Computed values

Cs4TlI3Cl2 (space group P1) | PBEsol (remark: doubtful) | harmonic mean of the directional hole effective masses: 4.781 m0
Mo2IrNi intermetallic (space group I4/mmm) | HSE06 (remark: doubtful: it includes the strain energy of another functional's geometry) | E_f: -0.07 eV atom⁻¹
Ti2WRh intermetallic (space group P4/mmm) | PBEsol | compression modulus: 210 GPa
LaMoN3 (space group Pmc21), -0.8% uniaxial strain along [010] | HSE06 | computed smallest direct gap: 2.269 eV
mercury tin gallium fluoride (HgSnGaF6) (space group P3) | r2SCAN+rVV10 | atomic volume: 14.0 Å³ per atom
calcium osmium oxide (CaOsO4) (space group I41/a) | r²SCAN | computed VBM–CBM gap: 0.75 eV
yttrium zirconium phosphide (Y2ZrP3) (space group I4/mmm), +1% biaxial strain in the (001) plane | N12 | electronic DOS in a window of about ±0.2 eV centered on the Fermi energy: 0.253 states/eV per atom | energy relative to the unstrained structure: 3.407 meV/atom | avg. in-plane stress (+ = tension): 2.887 GPa
tantalum titanium nitride (TaTiN2) (space group Cmc21) | PBEsol | elastic Debye temperature θD: 676.7 K